Formula & Space group & Method & Remark & Mixing enthalpy with respect to I$\bar{4}$m2 CaZn$_2$GaAl and I$\bar{4}$m2 LiZn$_2$GaAl [meV/atom] \\
\hline
LiCaZn4Ga2Al2 & C222 & r²SCAN+D3(BJ) & doubtful: the cell and its end members may not have kept one structure & 5.063 \\